When the reaction [C4H9S]* + MoCp2H2 → H* + [C4H9S]MoH(C5H5)2 (MoCp2H2 = bis(cyclopentadienyl)dihydridomolybdenum) at a full inhibitor layer of butanethiol (bound by BuSH → C4H9S* + ½ H2; 5.6 per nm²), less one molecule per cell, on bare TiN(100) (1.78 nm² cell, gas at 10 Pa) is calculated with transition-state theory on optB88-vdW//r²SCAN+rVV10 (remark: not checked against measurements; a higher saddle may lie on the way; from a constrained structure, not a true saddle; other bonds change too; the reference layer relaxed to a lower form; with estimated vibrations), the log10 of the net rate per site in s⁻¹ at 150 °C, ignoring competing reactions is -26.4, the log10 of the net rate per site in s⁻¹ at 250 °C, ignoring competing reactions is -21.5 and the log10 of the net rate per site in s⁻¹ at 350 °C, ignoring competing reactions is -18.2.

When an I atom (bonded to 3 Cu of the surface) of reacted SiH2I2 (split into H2ISi (on Cu) and I (on Cu)) on clean Cu(111) surface (adsorbed at a surface density of 1.14 × 10¹⁴ per cm²) is calculated with r²SCAN on r²SCAN+rVV10 geometries (remark: other products may be lower), the net Bader charge of the iodine atom in the ground state is -0.32 e, the final-state Bader charge of I, including the core-hole charge is 0.04 e and the screening electrons gained by the adsorbate with the core hole (Bader count, which overstates charge transfer) is 0.72.

When molybdenum in Im$\bar{3}$m, #229 (fully relaxed (110)[1$\bar{1}$0] shear deformation) is calculated with DFT-r2SCAN (remark: this method missed its lab check), the theoretical strength in shear τ$_{th}$ (first local maximum of the Cauchy stress) is 19.3 GPa and the normalized ideal shear strength τ$_{max}$/G is 0.119.

When a vacancy–As defect pair (V$_{\mathrm{N}}$–As$_{\mathrm{N}}$) in β-silicon nitride (in the lowest-energy configuration along its migration path) is calculated with DFT-PBEsol (remark: not checked against measurements), the lowest principal value of the defect elastic dipole, q = +1, Fermi energy at the valence-band maximum (expansion positive) is 2.0 eV, the middle eigenvalue of the elastic dipole tensor, charge state +1, E$_{F}$ at the valence band maximum (positive for lattice expansion) is 17.3 eV and the maximum eigenvalue of the elastic dipole tensor P$_{ij}$ for q = +1 and E$_{F}$ = E$_{VBM}$ (positive = expansive) is 28.1 eV.

When aqueous [NbOCl(OH)2(H2O)2] (distorted octahedral, singlet) is calculated with B3LYP-D4/C-PCM with no outer waters, the max. harmonic vib. freq. is 3831 cm⁻¹.

We ran RPBE//rev-vdW-DF2 on the dissociation of adsorbed C$_{2}$H$_{5}$ into adsorbed CH$_{3}$CH and H on Ni/Si-terminated NiSi(010) (b < a < c setting) and found that its forward barrier E$_{a}$,fwd, referenced to the adsorbed reactant is 1.37 eV.

We ran HSE06 on r²SCAN geometries on an O atom (of a hydroxyl; neighbours Ga at 1.89 Å (which has 4 O), Zn at 1.97 Å (4 O); H at 0.966 Å; 0.97 Å from the defect) at an O vacancy holding two H (charge +2; as one H on metal and a hydroxyl; the missing O was bonded to 2 Ga and 1 Zn; nearest metals Ga at 1.7 Å, Ga at 1.9 Å, In at 4.0 Å, Ga at 4.0 Å and Zn at 4.2 Å) in low-density amorphous InGaZnO$_{4}$ (5.24 g/cm³) (remark: such values missed their lab check; a learned potential made the glass) and found that its ¹⁷O QCC (C_Q) is 7.81 MHz and its quadrupole asymmetry parameter η is 0.74.

We ran LC-ωPBE-D3(BJ)/SMD//B3LYP-D4 with no outer waters and a literature proton hydration energy on the aqueous-phase conversion of [In(OH)$_{2}$(H$_{2}$O)$_{4}$]⁺ to [In(OH)$_{3}$(H$_{2}$O)$_{3}$] with release of H⁺ (remark: the same calculation in ωB97M-V/SMD missed its lab check; the method's mean absolute error on like measurements is 4.1 log units) and found that its pK_a at 25 °C is 8.6.

When the elementary step NH* + O* → OH* + N* on Al$_{3}$Sc(111) with mixed Al/Sc termination is calculated with harmonic transition-state theory on r²SCAN+rVV10//rev-vdW-DF2 (remark: the same calculation in rev-vdW-DF2 missed its lab check on barriers), the lg(k$_{f}$/s⁻¹) at 200 °C, site-normalised, unit coverages is -4.2, the lg(k$_{f}$/s⁻¹) at 300 °C, site-normalised, unit coverages is -1.1, the lg(k$_{f}$/s⁻¹) at 400 °C, site-normalised, unit coverages is 1.0 and the log₁₀(k_−1/s⁻¹), reverse step, per site with θ = 1 for each reacting adsorbate, T = 300 °C is 12.9.

We ran ωB97M-V//ωB97X-D3(BJ) on gaseous GeCl3(NHMe) (name: trichloro(methylamino)germane) and found that its N 2p contribution to the orbital from which the electron is removed in vertical ionisation is 74 %, its H 1s contribution to the orbital from which the electron is removed in vertical ionisation is 10 %, its Cl 3p contribution to the orbital from which the electron is removed in vertical ionisation is 8 % and its root-mean-square orbital radius r$_{rms}$ of the electron removed by vertical ionization is 1.5 Å.

We ran DFT-r2SCAN on a Zn atom (bonded to 4 O; 3.93 Å from the defect) at an O vacancy (charge 0; the missing O was bonded to 3 In; nearest metals In at 1.8 Å, In at 1.9 Å, In at 2.7 Å, Zn at 3.0 Å and Zn at 3.3 Å) in amorphous In-Zn oxide (In:Zn = 1:1) (remark: such values missed their lab check; a learned potential made the glass) and found that its C_Q(⁶⁷Zn) is -9.5 MHz and its quadrupole asymmetry parameter η is 0.56.

We ran r²SCAN+rVV10 on one Ni atom on free-standing monolayer 1H-WSe2 with one Se vacancy in the upper face (where it lands from above) and found that its Ni Bader charge is -0.12 e, its m$_{Hirshfeld}$(Ni) is 0.00 μB, its total magnetic moment is 0 μB and its closest Ni–W distance is 2.47 Å.

When stepped Ru(10$\bar{1}$5) with one Ru atom at a depth of 3.9 Å replaced by N (N shifts off the site during geometry optimization) is calculated with BEEF-vdW on rescaled rev-vdW-DF2 geometries (remark: the same calculation in rev-vdW-DF2 missed its lab check on pure metals), the reaction energy of N-for-Ru substitution by NH$_{3}$ gas, with 3/2 H$_{2}$(g) and solid Ru as by-products is 3.76 eV.

When B on C's site next to a vacancy of C in C in Fd-3m (charge 0, spin 1/2, about Cs symmetry, nucleus: C with 3 C at 1.50 to 1.51 Å, 2.67 Å from the atom with the most spin) is calculated with DFT-HSE06 (remark: may be spin-contaminated), the isotropic ¹³C hyperfine coupling constant is -55.9 MHz, the ¹³C anisotropic hyperfine parameter b (A∥ = a + 2b) is -23.7 MHz, the local spin population from Voronoi analysis is -0.235 electrons, the N$_{s}$↑ − N$_{s}$↓ in the atom's PAW sphere is -0.012 electrons and the p-orbital spin population in the atom's PAW sphere is -0.135 electrons.

When the Ru interstitial in ordered Ge$_{0.25}$Si$_{0.75}$ in P$\bar{4}$m2, #115 (alloy with ordered site occupancies, growth conditions best suited to forming the defect, μ_Ru − μ_Ru(elemental) = -1.7 eV) is calculated with r²SCAN with HSE06 band edges (remark: a lower state may be missing; the defect may not keep this charge in a larger cell; not checked against measurements), the formation energy E$_{f}$ of the defect with charge +2 for a Fermi level at the top of the valence band is 3.38 eV.

We ran DFT-HSE06 on an O-vacancy defect near the Hf$_{0.5}$Zr$_{0.5}$O$_{2}$(100) (orthorhombic)/SiO$_{2}$ (amorphous) interface (0.3 Å into the orthorhombic Hf0.5Zr0.5O2 from interface 2, at a site bonded to 1 Hf + 1 Si + 1 Zr) (remark: one site in one model; this method missed its lab check; includes rebonding) and found that its vertical level above valence band of orthorhombic Hf0.5Zr0.5O2 (charge -2 to -1) is 4.26 eV, its reorganization energy in the final charge state, q = -2 → -1 is 1.18 eV and its mass-weighted distortion ΔQ (-1/-2) is 5.7 amu^½ Å.

When a surface Ru atom (bonded to H, 6 Al and 4 Ru, and to C of the adsorbate; 0.1 Å above the adsorbate-free surface's top heavy atom; one of 2 alike) beside intact adsorbed (2,4-dimethylpentadienyl)(ethylcyclopentadienyl)ruthenium on clean RuAl(110) (adsorbed at a surface density of 1.00 × 10¹⁴ per cm²) is calculated with r²SCAN on r²SCAN+rVV10 geometries (remark: partly dissociated, with a bond stretched by over 18%), the net Bader charge of the ruthenium atom in the ground state is -1.69 e and the final-state Bader charge of Ru, including the core-hole charge is -1.53 e.

We ran scalar-relativistic r²SCAN on an isolated neutral Rh–Ag atom pair (for the lowest-energy unrestricted determinant found) and found that its number of unpaired electrons (n$_{α}$ − n$_{β}$) at r = 0.9 Å is 2, its number of unpaired electrons (n$_{α}$ − n$_{β}$) at r = 1 Å is 2, its number of unpaired electrons (n$_{α}$ − n$_{β}$) at r = 1.1 Å is 4, its number of unpaired electrons (n$_{α}$ − n$_{β}$) at r = 1.3 Å is 2, its number of unpaired electrons (n$_{α}$ − n$_{β}$) at r = 1.4 Å is 0.00 and its number of unpaired electrons (n$_{α}$ − n$_{β}$) at r = 1.5 Å is 0.00.

We ran DFT-r2SCAN on an O atom (bonded to 1 In, 1 Ga and 2 Zn; 3.59 Å from the defect) at an O vacancy holding two H (charge 0; as two H on metals; the missing O was bonded to 1 In, 1 Ga and 2 Zn; nearest metals Ga at 1.8 Å, Zn at 1.8 Å, Zn at 2.5 Å, In at 2.9 Å and Zn at 3.5 Å) in amorphous In-Ga-Zn oxide (In:Ga:Zn = 1:3:6) (remark: not checked against measurements; a learned potential made the glass; includes a lasting rearrangement of the glass; with the core hole its sign may differ) and found that its O 1s binding energy shift in the initial-state approximation, relative to the O mean in the pristine film is 0.09 eV and its ΔE$_{B}$(O 1s, initial state) with respect to the same site in the defect-free cell is -0.13 eV.

We ran DFT-r2SCAN on Mn solute at the CSL-matched Cu(111)‖Ti(0001) interface (substituting on the most open Cu site, one solute atom per 0.66 nm², matched at 4:3 surface cells, rotated by 30°, Ti strained by -0.6% and -0.6%) (remark: not checked against measurements; an idealized interface, with no sites tried inside the Ti) and found that its segregation energy from substitutional solution in bulk copper (negative when the solute is bound) is 0.02 eV.

When the formation of [In(HCO$_{3}$)(OH)(H$_{2}$O)$_{4}$]⁺ and H$_{2}$O from [In(H$_{2}$O)$_{6}$]³⁺ and CO$_{3}$²⁻ in aqueous solution (ligand, in any protonation state: carbonate) is calculated with DLPNO-CCSD(T)/CBS//B3LYP-D4 plus ωB97M-V/SMD solvation with no outer waters (remark: the same calculation in ωB97M-V/SMD missed its lab check; the method's mean absolute error on like measurements is 9.5 log units), the log K for binding at 25 °C is 29.7.

We ran r²SCAN+rVV10 on rev-vdW-DF2 geometries on an ordered monolayer of the amine C18H39N (R-NH2 → RNH2*, R = octadecyl) on bare W(110) surface (4.04 × 10¹⁴ molecules/cm², 2 per cell) (remark: this kind of calculation missed its lab check; such changes were mostly too negative) and found that its coating-induced work function change is -2.86 eV.

When a recoiling O atom in SiO2 (α-quartz structure, bonded to 2 Si, 180-atom cell at 0 K, kicked along [-0.37 -0.63 1 -0.83], 23° from pointing at a bonded neighbour, on a line that passes 0.6 Å from the Si atom 1.5 Å ahead) is calculated with r²SCAN molecular dynamics, the max. KE of any other atom (E$_{PKA}$ = 32.6 eV) is 14.5 eV, the max. KE of any other atom (E$_{PKA}$ = 35.7 eV) is 15.9 eV, the max. KE of any other atom (E$_{PKA}$ = 39.1 eV) is 17.3 eV and the max. KE of any other atom (E$_{PKA}$ = 42.8 eV) is 18.7 eV.

We ran PBE0-D3(BJ)//ωB97X-D3(BJ) on the gas-phase dissociation WO2(NMe2) → WO2 + NMe2 (remark: not checked against measurements) and found that its bond dissociation energy at 0 K is 4.30 eV.